First-principles data

Within r2SCAN+rVV10, monoclinic Sc4Bi2AsTe in No. 10 is found to have a reflectance (450 nm) of 45 %, a reflectance (550 nm) of 41 %, a reflectance (633 nm) of 38 % and a reflectance (650 nm) of 38 %. Within r2SCAN+rVV10, hexagonal Fr3AuPo in No. 176 is found to have a reflectance (450 nm) of 19 %, a reflectance (550 nm) of 18 %, a reflectance (633 nm) of 14 % and a reflectance (650 nm) of 13 %.